crystal & space group & system & method & remark & result \\
\hline
a-HfO$_{2}$/a-InGaZnO$_{4}$ stack & - & Zn atom (bonded to 4 O at 1.96 to 2.04 Å; 1.9 Å from the defect's centre; 1.2 Å into the amorphous HfO2 from the interface) at an O vacancy with added 2 F (charge +2; 0.9 Å into the amorphous HfO2 from the interface) in a stack & PBEsol ΔSCF on HSE06 geometries & atoms' shifts narrowly missed their lab check; one small model of the interface; includes a wider rearrangement of the stack; atoms move off their sites & Zn 2p binding energy shift with respect to the same atom without the defect 0.51 eV; initial-state term of ΔE$_{B}$(Zn 2p) relative to the same atom in the defect-free model 0.62 eV; final-state component of the Zn 2p CLS vs. the same atom in the defect-free cell -0.11 eV \\
hexagonal B2 Ta1 & P6/mmm, no. 191 & vacancy-mediated migration of aluminum, substituting for Ta, as a complex with a vacant Ta site & r²SCAN & - & QTAIM charge of Al in the ground-state configuration 2.45 e; magnetic moment of Al in the lowest-energy state 0.0 Bohr magnetons; defect-induced volume change upon relaxation, lowest-energy state -6.4 Å3; nearest aluminum-boron separation in the lowest-energy state 2.40 Å; nearest aluminum-tantalum separation in the lowest-energy state 3.09 Å \\
SiHN(C(CH$_{3}$)(NCH$_{3}$))(CH$_{3}$) on CoSi$_{2}$(111) with Si termination & - & - & r2SCAN+rVV10//rev-vdW-DF2 & the same calculation in rev-vdW-DF2 missed its lab check & formation energy with CH$_{4}$(g), NH$_{3}$(g), SiH$_{4}$(g) and H$_{2}$(g) as reference species 2.56 eV \\
Cl on O's site in a stack of amorphous SiO$_{2}$ between Ru(0001) electrodes with 1.1 more O per nm² & - & 2.1 Å from the outermost electrode layer at interface 1, site with 1 Ru + 1 Si nearest neighbours, areal density 10.5×10¹³ cm⁻² & LAK & one site in one model; the defect moves or rebonds away from this site; not checked against measurements & formation energy at the Fermi energy of the electrode, using Cl$_{2}$ and O$_{2}$ molecules as chemical potential references 1.16 eV \\
the gas-phase reaction Mo2O4Br4 → 2 MoO2Br2 & - & - & optB88-vdW//PBE0-D3(BJ) & not checked against measurements & ΔH$_{diss}$(298 K) 22.8 kJ/mol \\
cubic Al3 Sc1 & Pm$\bar{3}$m, no. 221 & isolated 2.36 nm thick (111) slab, [1$\bar{2}$1] transport, 10 ML slab, 300 K & PBEsol on rescaled r2SCAN geometries & not checked against measurements & width-normalized ballistic conductance 12.0 G₀/nm; ballistic Landauer conductance per cross-sectional area G/A 0.395 ×10¹⁵ S/m²; ratio of ballistic conductance per cross-sectional area to that of the bulk 0.696; conductivity ratio σ/σ$_{bulk}$ assuming equal, constant relaxation times 0.419 \\
electron-impact fragmentation of SnCl(NH$_{2}$)$_{3}$ gas into the cation Sn(NH$_{2}$)$_{3}$⁺ and the atomic anion Cl⁻ & - & - & r2SCAN-D4//ωB97X-D3(BJ) & not checked against measurements; a structure keeps a stray imaginary mode & thermodynamic threshold energy at 0 K 7.00 eV \\
4H-SiC & - & phosphorus-hydrogen pair (P$_\text{C}$–H$_\text{i}$), 4H polytype, charge +1, spin 1/2, on the hexagonal site of C, about Cs symmetry, nucleus: Si with 3 C at 1.85 Å and 1 P at 2.15 Å, 2.48 Å from the atom with the most spin, mean of 2 alike & r2SCAN on HSE06 geometries & this charge is never the stable one; the isotropic part lacks core polarization & isotropic hyperfine constant a(²⁹Si) -26.6 MHz; silicon-29 dipolar hyperfine coupling constant (A∥ − A$_{iso}$)/2 -3.02 MHz \\
polar orthorhombic HfO$_{2}$ & Pca2$_{1}$, no. 29 & lutetium incorporated on the hafnium sublattice (Lu$_\text{Hf}$), spin magnetic moments of 1 and 0 μB in charge states 0 and -1, respectively & HISS & the same atoms are lower as another defect; the carrier changes its orbital on the way; from an extrapolated curve; such barriers missed their lab check, and real ones can be far lower & height of the crossing point above the initial-state minimum in the configuration coordinate diagram, hole capture at q = -1 0.01 eV \\
L12 Al3Zr & Pm-3m & r2SCAN structure & LAK + Boltzmann transport with a constant relaxation time & the same calculation in r2SCAN missed its lab check on Hall coefficients for a constant mean free path & ordinary Hall coefficient for ω$_{cτ}$ ≪ 1 at 295 K (R$_{H}$ < 0 for electrons) -2.17 ×10⁻¹⁰ m³/C \\
non-crystalline InGaZnO$_{4}$ formed by cooling at 3 kelvin per picosecond & - & Ga atom (bonded to 5 O at 1.83 to 2.18 Å), defect-free quenched configuration #5 & HSE06 on r2SCAN geometries & such values missed their lab check; a learned potential made the glass & ⁷¹Ga quadrupole coupling constant (C_Q) 12.6 MHz \\
the gas-phase abstraction Ru(PhEt)(chd) + H → Ru(cyclo[C(CH2CH2)CHCHCHCHCH])(chd) + H2 & - & PhEt: ethylbenzene, chd: 1,3-cyclohexadiene & transition-state theory with Eckart tunneling on PBE0-D3(BJ)//ωB97X-D3(BJ) & not checked against measurements & log₁₀ of the second-order rate constant (cm³ molecule⁻¹ s⁻¹) in the infinite-pressure limit at 100 °C -14.5; log₁₀ of the second-order rate constant (cm³ molecule⁻¹ s⁻¹) in the infinite-pressure limit at 200 °C -13.8; log₁₀ of the second-order rate constant (cm³ molecule⁻¹ s⁻¹) in the infinite-pressure limit at 300 °C -13.2; log₁₀ of the second-order rate constant (cm³ molecule⁻¹ s⁻¹) in the infinite-pressure limit at 400 °C -12.8 \\
tetragonal BaTiO3 & P4mm & interstitial Ni & r2SCAN with HSE06 band edges & the perfect host is probably unstable at 0 K; a lower state may be missing & zero-phonon line for electron capture in charge state +3 2.45 eV; relaxation energy for electron capture in charge state +3 0.82 eV; average vibrational quantum for electron capture by a centre of charge +3 71 meV; Huang–Rhys factor (lower bound) for electron capture in the +3 charge state 11.4; classical nonradiative multiphonon (NMP) barrier for electron capture in charge state +3 0.82 eV; PL band width W(300 K) for electron capture by the +3 state 0.61 eV \\
surface reaction SiBrI$_{3}$(a) → SiBrI$_{2}$(a) + I(a) on the Si termination of hexagonal MoSi$_{2}$(10$\bar{1}$1) & - & - & harmonic transition-state theory on optB88-vdW//rev-vdW-DF2 & the same calculation in rev-vdW-DF2 missed its lab check on barriers; the surface itself rearranges & log10 k$_{b}$ (s⁻¹ per site, unit coverages) at 300 °C -3.2 \\
the aqueous cleavage of the V-O bond of VO(OH)2-OVO(OH)2 (a cluster model of V2O5) by F⁻ & - & 3 further explicit waters, etchant at 1 mol/L, a path on which the metal first binds the new group & ωB97M-V/SMD//B3LYP-D4 & this method missed its lab check; in ωB97M-V/SMD it lies below a neighboring minimum, so is no barrier from that side; includes the metal's uptake of water; the metal may hold too few waters; forms with a further bridge, which can be much lower, were left out & Gibbs free energy of TS2 (2 H transfers) relative to the separated reactants at 25 °C 3.0 kJ/mol \\
gas-phase dissociative electron attachment e⁻ + GaMe(NMe3) → Ga(NMe3) + CH3⁻ & - & - & ωB97M-V//ωB97X-D3(BJ) & not checked against measurements & thermodynamic threshold energy at 0 K 2.63 eV \\